DFT results

Within r²SCAN, W3Re2B4C3 (space group P3m1, #156) is found to have a magnetic moment of 0.00 Bohr magnetons per atom. Within r²SCAN, W3Ni (space group Pbcm) is found to have a magnetic moment of 0.00 Bohr magnetons per atom. Within r²SCAN, BaYGe2 (space group C2/m, #12) is found to have a volume per atom of 28.2 Å3/atom. PNO5 (space group P212121, #19) was studied in r2SCAN+rVV10, where its magnetic moment equals 0.00 Bohr magnetons per atom.